First-principles data

Q: What does DFT-r2SCAN give for triclinic GeN₈SiSn₂Zn₄ (space group P1, No. 1)?
A: The conduction-band effective mass is 0.18 m_0.

Q: What does DFT-PBEsol give for rhombohedral yttrium indium aluminum oxide YInAl₂O₆ (space group R3, No. 146)?
A: The conduction-band effective mass is 0.37 m_0.